Simulation summary

compound; symmetry; system; method; CBM depth below vacuum [eV]
tetragonal MnTiO4 (100) surface; I-4m2; 3.7 Å film; PBEsol; 5.59